Simulation summary

[r²SCAN] La3MoO6 in R-3, rhombohedral, neutral O vacancy (V_O) (next to 1 Mo), 40-atom host supercell (remark: not the ground state): net spin moment of the cell = 12 μB, largest spin moment on one atom = 2.009 μB
[rMS-RPBEl] LaYRuCu, thin (110)-oriented layer, ~7 Å thick, outermost Cu replaced by Au: density of states within about 0.2 eV of the Fermi level = 0.638 states/eV per atom
[r²SCAN] iron trigallide in P42/mnm, tetragonal, Nb substituting for Fe (Nb_Fe), 1/8 substitution (remark: doubtful): computed gap between filled and empty levels = 0.114 eV
[r²SCAN] NbPt6Ni2 in C2/m, (001) surface, 11.5 Å film: mean distance to the nearest neighbour = 2.636 Å, distance between the film's outermost nuclei = 9.616 Å, shortest distance between two atoms = 2.599 Å
[PET-OMat-S (machine-learned potential)] Ca3YPt4 in I4/mmm, neutral Ca-on-Y antisite, 32-atom cell, from the pure elements: formation energy = 0.89 eV
[GGA-PBEsol] SnSi13 in I-4m2, neutral H interstitial, 28-atom cell, Sn-rich: formation energy = 1.21 eV
[SevenNet-0 (machine-learned potential)] Cd2Pb2PAs3 in C2, monoclinic: elastic Debye temperature = 143.4 K
[GGA-PBEsol] CuAgAu2In2Al2Te8 in C2, monoclinic: formation energy = -0.22 eV per atom